{"formula": "ordered K0.2Na0.8Br", "sg": "C2/m", "xc": "r2SCAN+rVV10", "field gradient Vzz (K) [×10²¹ V/m²]": 0.68, "field gradient's asymmetry (K)": 0.43, "quadrupole coupling size (K) [MHz]": 0.998, "highest NQR line (K) [MHz]": 0.514}
{"formula": "LaCuZr2N4", "sg": "Cmcm", "xc": "r2SCAN shifted to the HSE06 gap", "refractive index at long wavelengths": 3.22, "electronic permittivity": 10.4, "refractive index at 589 nm": 3.18, "birefringence at long wavelengths": 0.086, "birefringence at 589 nm": 0.288, "onset of direct absorption at 1 per μm [eV]": 0.95}
{"formula": "Ba3CaMo2O9", "sg": "C2", "xc": "r2SCAN+U", "net moment [μB/atom]": 0.00}
{"formula": "VMn2Rh", "sg": "P4/mmm", "xc": "r²SCAN", "net moment [μB/atom]": 1.06}